Computed values

Calculations on Cl12Pb2SiSn (space group C2) with optB88-vdW yield a ΔHf of -1.3 eV atom⁻¹.
As measured, GaN (P63mc) has an ionisation energy of 7.5 eV (p-type; sum of electron affinity and band gap). With optB86b-vdW, we obtain for the (10-10) surface of wurtzite GaN (space group P63mc) (11.0 Å film) a VBM depth below vacuum of 5.9 eV.
Calculations on a (11-20) film of NbN (niobium nitride) (about 7 Å thick, with Mo for the outermost Nb) with optB86b-vdW yield a WF of 4.8 eV.
Calculations on CdHgZn2S4 (space group P3m1) with HSE06@PBE yield a theoretical Eg (direct) of 1.811 eV.
With DFT-LDA, we obtain for a sheet of MoWS4 (molybdenum tungsten sulfide) (remark: doubtful: the cell and its end members may not have kept one structure) a mixing energy relative to isostructural MoS2 and WS2 sheets of -1.922 meV per atom.
With MACE-MPA-0 (machine-learned potential), we obtain for BaSr3Sn4O12 (barium strontium tin oxide) (space group P-42m) a ΔHf of -2.4 eV atom⁻¹.
Calculations on zinc-blende CoN(110) surface (9.0 Å film) with GGA-PBE yield a surface formation energy of 1.1 J/m2.
Calculations on Nb3MoCo2 intermetallic (space group Fmm2) with PET-OMat-S (machine-learned potential) yield a ΔHf of -0.1 eV atom⁻¹.
With DFT-LDA, we obtain for Ge3Si(010) surface (space group Imm2) (6.5 Å film, hydrogen-capped) an electron affinity χ of 3.8 eV.
Calculations on a neutral Al vacancy in InAlO3 (space group P63/mmc) (30-atom cell, from the pure elements) with SevenNet-l3i5 (machine-learned potential) yield a defect formation energy of 11.1 eV.
Calculations on CNNb2(11-20) surface (space group P3m1) (9.8 Å film) with GGA-PBEsol yield a surface formation energy of 1.7 J/m2.
Calculations on Al_In^{×} in AlInN2 (aluminum indium nitride) (space group R-3m) (28-atom cell) with GGA-PBEsol yield an average nearest-neighbor outward relaxation at the defect site of -0.131 Å and a largest host-atom relaxation distance of 0.132 Å.